rhombohedral EuTiN2 (R-3m, rhombohedral); r²SCAN; site magnetic moment (max.) 6.42 μ_B; μ_0M_s 0.00 T; absolute spin polarisation at the Fermi level 0.0 %; energetic preference for ferromagnetism over the lowest-lying alternative ordering -18 meV per magnetic atom
tetragonal BaSiP2 (I-42d, tetragonal); r2SCAN+rVV10; calculated band gap 1.00 eV
orthorhombic Cs2ThO3 (Cmc2_1, orthorhombic); r2SCAN+rVV10; calculated band gap 3.08 eV
NaCuS (P4/nmm); HSE06; calculated band gap 1.63 eV
monoclinic Lu2Se3 (P2_1/m, monoclinic); a learned potential, which relaxed it where DFT didn't; volume after relaxation with a machine-learning potential only 25.32 Å³/atom; E_form (relaxed and evaluated with an ML potential) -2.056 eV per atom; E_hull (ML potential only, no DFT relaxation) 75 meV per atom
monoclinic Li7B4AsO12 (P2, monoclinic); HSE06; calculated band gap 4.35 eV
alpha-Sr2VO4; r²SCAN; G-modulus 79 GPa; Young's modulus E 200 GPa
hexagonal BaMnS3 (P6_3/mmc, hexagonal); PBE; net magnetization 0.00 μB/atom